We ran rev-vdW-DF2 on hexagonal PbZnS2 (P-6m2, #187) and found that its a-axis lattice constant is 3.892 Å, its unit-cell edge length c is 16.96 Å, its crystallographic density Dx is 5.024 g/cm³ and its ⟨dNN⟩ is 2.473 Å.